First-principles data

r2SCAN+rVV10 on rescaled rev-vdW-DF2 geometries predicts that W in place of one Mo atom 1.1 Å below the Si-terminated tetragonal MoSi2(112) surface (remark: the same calculation in rev-vdW-DF2 missed its lab check on pure metals) has a ΔE_sub (W from W(s), Mo to Mo(s)) of 0.51 eV and a seg. energy (ref. like site at depth 5.0 Å, negative favors this site) of 0.02 eV.
BEEF-vdW on rescaled rev-vdW-DF2 geometries predicts that Zn in place of one Cu atom 4.1 Å below the Cu(111) surface (remark: the same calculation in rev-vdW-DF2 missed its lab check on pure metals) has a ΔE_sub (Zn from Zn(s), Cu to Cu(s)) of -0.21 eV.
RPBE on rescaled rev-vdW-DF2 geometries gives a single Pt impurity on a lattice site in the uppermost plane of the stepped (321) surface of Mo (remark: the same calculation in rev-vdW-DF2 missed its lab check on pure metals) a ΔE_sub (Pt from Pt(s), Mo to Mo(s)) of -1.23 eV and a seg. energy (ref. like site at depth 4.0 Å, negative favors this site) of -1.53 eV.
RPBE on rescaled rev-vdW-DF2 geometries gives the Ni/Si-terminated NiSi(111) slab with Sn substituted for one of its top-layer Si atoms (axes b < a < c) (remark: the same calculation in rev-vdW-DF2 missed its lab check on pure metals) a ΔE_sub for host + α-Sn(s) → Sn-substituted host + Si(s) of -0.31 eV and a seg. energy (ref. like site at depth 4.9 Å, negative favors this site) of -1.58 eV.
rev-vdW-DF2 predicts that Al-terminated RuAl(100) with one Al atom in the surface plane replaced by Ru (remark: this method missed its lab check on pure metals; magnetic, but relaxed without spin) has a ΔE_sub (Ru from Ru(s), Al to Al(s)) of 2.78 eV.
RPBE on rescaled rev-vdW-DF2 geometries gives B in place of one Si atom in the top plane of the Si-terminated C49-TiSi2(021) surface (axes a < c < b) (remark: the same calculation in rev-vdW-DF2 missed its lab check on pure metals; the real surface would probably be partly covered by its own adatoms) a B-on-Si defect formation energy E_f (chemical potentials: gas-phase BH3 − 3/2 H2 for B, elemental solid for Si) of 0.22 eV and a seg. energy (ref. like site at depth 5.4 Å, negative favors this site) of 0.54 eV.
RPBE on rescaled rev-vdW-DF2 geometries predicts that Co in place of one Ta atom 4.6 Å below the Ta(110) surface (remark: the same calculation in rev-vdW-DF2 missed its lab check on pure metals; a lower magnetic state may have been missed) has a substitutional defect formation energy E_f (μ_Co from ferromagnetic bulk Co, μ_Ta from bulk Ta) of -0.03 eV.
RPBE on rescaled rev-vdW-DF2 geometries predicts that a δ-Ni2Si(100) slab with one atom of its terminating Ni plane replaced by Ag (axes b < a < c) (remark: the same calculation in rev-vdW-DF2 missed its lab check on pure metals; the clean slab may be magnetic) has a reaction energy for substituting Ag for Ni, consuming solid Ag and forming ferromagnetic solid Ni of 0.31 eV.